Computed values

When a surface Ti atom (bonded to 8 Si, and to Br and Ti of the adsorbate; level with the adsorbate-free surface's top heavy atom; one of 2 alike) beside intact adsorbed TiBr4 on clean (001)-oriented C54 TiSi₂ surface (at a coverage of 0.64/nm²) is calculated with r²SCAN on r²SCAN+rVV10 geometries (remark: the thin slab distorts; the surface is metastable, as it has a lower form; partly dissociated, with a bond stretched by over 18%), the ground-state q_Bader(Ti) is 1.31 e and the net Bader charge of the core-ionized titanium atom, core-hole charge included is 0.90 e. When a surface Ti atom (bonded to 5 O, and to N of the adsorbate; 0.3 Å below the adsorbate-free surface's top heavy atom) beside the adsorbed product of the step Ta(NMe2)5 → Ta(NMe2)4* + NMe2* on clean anatase-TiO₂(101) slab (at a coverage of 0.86/nm²) is calculated with r²SCAN on r²SCAN+rVV10 geometries (remark: the product may have lower forms; less sure, as electrons probably drifted into a level that the hole pulls down), the net Bader charge of the core-ionized titanium atom, core-hole charge included is 2.02 e.